crystal & space group & functional & remark & ΔEf [eV/atom] \\
\hline
GaIn5P3Sb3 & Pmm2, #25 & LDA & doubtful: it includes the strain energy of another functional's geometry & -0.14 \\